{"formula": "monoclinic TaNbO2S2", "sg": "Cm, no. 8", "case": "+0.8% biaxial strain in the (100) plane", "xc": "PBE+D3(BJ)", "calculated band gap [eV]": 0.00}
{"formula": "orthorhombic In2Ga2SbP3", "sg": "Cmm2, no. 35", "case": "+5.4% shear strain between [100] and [010]", "xc": "DFT-r2SCAN", "calculated band gap [eV]": 0.33}